Task: estimate the SevenNet-l3i5 (machine-learned potential) result for LiCuO (I4/mmm).
Answer: total energy with respect to the Cmme structure -147.3 meV per atom

Task: estimate the PET-MAD-S 1.6 (machine-learned potential) result for rhombohedral TiMo (R-3m, #166) (remark: doubtful: it relaxed to a cell whose proportions differ from the given one's by over 8%).
Answer: total energy with respect to the Cmme structure 223.9 meV per atom